{"compound": "InMg₂PN₄", "space_group": "Pmn2₁", "system": "In-site Hg, 1 in every 8 substituted", "method": "DFT (r2SCAN)", "substitution energy E_sub [eV]": 3.4}
{"compound": "CaMgSc₄O₈ (calcium magnesium scandium oxide)", "space_group": "R3m", "system": "Sc-site Zr (4-fold site), 1 in every 16 substituted", "method": "r2SCAN+rVV10", "remark": "doubtful", "substitution energy E_sub [eV]": 2.0}
{"compound": "intermetallic La₂CuGa₄Al₃", "space_group": "C222", "system": "Ga-site Sn (site 2 of 3), 1 in every 12 substituted", "method": "r2SCAN+SOC", "substitution energy E_sub [eV]": 0.9}
{"compound": "intermetallic CrFeRh₁₄", "space_group": "P4/mmm", "system": "Rh-site Ru (site 2 of 5), 1 in every 28 substituted", "method": "DFT (PBEsol)", "substitution energy E_sub [eV]": 0.1}
{"compound": "intermetallic Nb₆RuIn", "space_group": "Pm-3", "system": "Ru-site Ir, 1 in every 4 substituted", "method": "r2SCAN+SOC", "substitution energy E_sub [eV]": -0.9}
{"compound": "CuAu-ordered copper aluminum sulfide", "system": "S-site O, 1 in every 32 substituted", "method": "r2SCAN+rVV10", "substitution energy E_sub [eV]": -1.6}
{"compound": "Hg₂Cd₄S₃Se₃", "space_group": "Pmm2", "system": "Se-site I (site 1 of 3), 1 in every 6 substituted", "method": "PET-MAD-S 1.6 (machine-learned potential)", "substitution energy E_sub [eV]": 0.5}
{"compound": "intermetallic Ca₃Mg₂Ga", "space_group": "C2/m", "system": "Ga-site Li, 1 in every 6 substituted", "method": "DFT (PBEsol)", "substitution energy E_sub [eV]": 0.9}